Simulation summary

Calculations on a film of Au2Bi on 4H-SiC (000-1) with r2SCAN with HSE06 band edges (remark: this method failed its lab check) yield a Schottky barrier to the conduction band of 1.04 eV and a Schottky barrier to the valence band of 2.09 eV. Calculations on monolayer α-In2Se3 (tetrahedral In down) on PdBi2 with r2SCAN+rVV10 yield an unrelaxed work of separation W_sep of 0.321 J/m2, an interfacial spacing of 3.369 Å, a WF of the contact of 3.826 eV and a vacuum level shift on adding the 2D layer of 1.668 eV. With r2SCAN+rVV10, we obtain for P6/mmm NbB2(0001) on 6H SiC(0001)B a d_min (film–substrate) of 2.37 Å and an interface dipole of -0.41 eV. Calculations on a F-43m InAs (111)A/P-3m1 Ag2BaS2 (0001) junction with r2SCAN+rVV10 yield a work of separation of 0.88 J/m2, a d_min (film–substrate) of 2.63 Å and an interface dipole of -0.17 eV. With r2SCAN+rVV10, we obtain for a R3m MoS2 (0001)/P4mm BaTiO3 (100) junction a work of separation of 0.53 J/m2, a d_min (film–substrate) of 2.83 Å and an interface dipole of -0.28 eV. Calculations on amorphous Al0.7B0.3O0.91N0.39 on GaN with r²SCAN (remark: a learned potential made the glass) yield a dielectric film density of 2.473 g/cm^3 and a high-frequency dielectric constant of the insulator of 2.763. With HSE06 + spin-orbit coupling, we obtain for the junction between InAlAs (37.5% In) and AlAsSb (62.5% Sb) grown on InP(110) a CBO (AlAs0.375Sb0.625 relative to In0.375Al0.625As) of 0.161 eV, a VBO (In0.375Al0.625As relative to AlAs0.375Sb0.625) of -0.439 eV, a calculated band gap of In0.375Al0.625As of 1.559 eV and a calculated band gap of AlAs0.375Sb0.625 of 1.280 eV. Calculations on P42/nmc ZrO2(100), distorted by relaxation, on Fm-3m Ag(110) with r2SCAN+rVV10 (remark: this method missed its lab check) yield a clamped-ion relative permittivity of the film in the thickness direction of 5.26. Calculations on the In (101)/corundum-type In2O3 (0001) interface with r2SCAN+rVV10 with HSE06 band edges yield a Schottky barrier to the conduction band of -0.60 eV. Calculations on R-3 YI3(0001) on P21/c XeF4(100) with r2SCAN+rVV10 yield a work of separation of 0.12 J/m2, a d_min (film–substrate) of 3.05 Å and an interface dipole of -0.15 eV. Calculations on a P4_12_12 SiO2 (101)/P4/mmm TiAl (101) junction with r2SCAN+rVV10 (remark: this method missed its lab check) yield a static εzz of the film (z along the normal) of 4.07. Calculations on a Pm-3m ScAl3 (100)/Cmc2_1 SrBi2Ta2O9 (100) junction with r2SCAN+rVV10 (remark: this method failed a lab check: work of separation) yield a work of separation of 4.93 J/m2. Calculations on the junction between Sr0.5Ca0.5SnO3 and SrSn0.5Ti0.5O3 grown on SrSn0.5Ti0.5O3(001) with a dielectric-dependent hybrid + spin-orbit coupling (remark: this method failed a lab check: barrier for electrons) yield a CBO (SrSn0.5Ti0.5O3 relative to Sr0.5Ca0.5SnO3) of 0.936 eV. Calculations on P2O5/GaN with r²SCAN (remark: a learned potential made the glass) yield a dielectric film density of 1.923 g/cm^3 and a high-frequency dielectric constant of the insulator of 1.993. Calculations on a P6_3/mmc V2AlC (0001)/P4_2/mnm SnO2 (101) junction with r2SCAN+rVV10 yield a d_min (film–substrate) of 1.92 Å and an interface dipole of -0.64 eV. With r2SCAN+rVV10, we obtain for a P4/nmm HfSiS (001)/P4_2/mnm NiF2 (100) junction (remark: this method failed a lab check: work of separation) a work of separation of 0.25 J/m2. With r2SCAN+rVV10 with HSE06 band edges, we obtain for Pm-3m MgAg(100) on F-43m InAs(110) (remark: this method failed a lab check: a barrier's change between two metals on one substrate) a Schottky barrier to the conduction band of -0.28 eV and a Schottky barrier to the valence band of 0.57 eV. With r2SCAN+rVV10, we obtain for a Cmc2_1 Bi2GeO5 (110)/Pnma LaAsTe (100) junction a work of separation of 1.22 J/m2, a d_min (film–substrate) of 2.37 Å and an interface dipole of 0.41 eV. With HSE06, we obtain for Pt_Ni at the NiSi(212)/Si(001) interface (2D concentration of 1.69×10¹⁴ atoms per cm²) (remark: the contact is strongly strained; an idealized interface; the same calculation in r2SCAN failed its lab check) an interfacial segregation energy relative to bulk NiSi of -0.21 eV. Calculations on GaSe on Mo0.25W0.75S2 with r2SCAN+rVV10 with HSE06 band edges (remark: this method failed a lab check: barrier for holes) yield a VBO (Mo0.25W0.75S2 relative to GaSe) of 0.370 eV. With r2SCAN+rVV10 with HSE06 band edges, we obtain for the Pd (001)/Zr-terminated CaZrO3 (010) interface a Schottky barrier to the conduction band of 3.03 eV. With HSE06, we obtain for interfacial F interstitial, PtSi(001) on Si(001) (2D concentration of 0.84×10¹⁴ atoms per cm²) (remark: another sort of site lies lower; an idealized interface; the same calculation in r2SCAN failed its lab check) an impurity energy at the interface relative to the Si interior of -1.88 eV, an interfacial segregation energy relative to bulk PtSi of -2.80 eV, a partition energy in PtSi relative to Si of 0.92 eV and a change in the conduction-band Schottky barrier with dopant segregation (doped − undoped) of -0.07 eV. With r2SCAN+rVV10 with HSE06 band edges, we obtain for a bilayer with SnS on top of PdSe2 (remark: this method failed a lab check: barrier for holes) a VBO (PdSe2 relative to SnS) of -0.681 eV. Calculations on a Fm-3m MgS (100)/R-3m KErTe2 (11-20) junction with r2SCAN+rVV10 yield a work of separation of 0.38 J/m2, a d_min (film–substrate) of 2.84 Å and an interface dipole of -0.31 eV. With r2SCAN+rVV10 with HSE06 band edges, we obtain for R-3m As(0001) on F-43m BN(110) (remark: this method failed a lab check: a barrier's change between two metals on one substrate) a Schottky barrier to the conduction band of 2.00 eV and a Schottky barrier to the valence band of 3.79 eV. Calculations on Al0.6Er0.4O1.5/GaN with r2SCAN with hybrid band edges (remark: a learned potential made the glass; this method failed a lab check: barrier for electrons; 4f levels left out) yield a conduction-band offset ΔEc (barrier for electrons) of 1.861 eV. With r²SCAN, we obtain for crystalline Lu on amorphous Al2O3 with 2 O/nm² between them (remark: a learned potential made the glass; this method failed its lab check) an effective gate work function φm,eff of 3.209 eV. Calculations on a film of RhSi on O-terminated diamond (100) with r²SCAN yield a γ_int of -0.77 J/m2. With r2SCAN+rVV10, we obtain for Pd(111) on BN(0001) (layered boron nitride structure) an interfacial separation of 2.92 Å. Calculations on a film of Ni3Si on Si (110), with segregated Sb with r2SCAN with HSE06 band edges (remark: this method failed its lab check) yield a Schottky barrier to the conduction band of 0.40 eV and a Schottky barrier to the valence band of 0.72 eV. Calculations on a film of Ni3Sb on 3C-SiC (100) with r2SCAN with HSE06 band edges (remark: this method failed its lab check) yield a Schottky barrier to the conduction band of 0.86 eV and a Schottky barrier to the valence band of 1.36 eV. With dielectric-dependent PBE0, we obtain for amorphous Y0.8Al0.2O1.5 on Si3Ge (remark: a learned potential made the glass; this method failed its lab check) a calculated band gap of the dielectric of 6.095 eV.